First-principles data

C-doped Σ7 (21-30)[0001] symmetric tilt grain boundary of hcp Ru, most stable interstitial segregation site, A = 0.61 nm² per solute atom by r2SCAN (remark: this method missed its lab check) -> E_seg vs. interstitial solute in bulk Ru (E_seg < 0: segregation favored) -1.30 eV